{"formula": "CdSe4Y2", "sg": "Fd-3m, no. 227", "case": "at a pressure of 1.5 GPa", "xc": "PBEsol", "relative enthalpy ΔH vs. the P3m1 polymorph [meV/atom]": -385.8}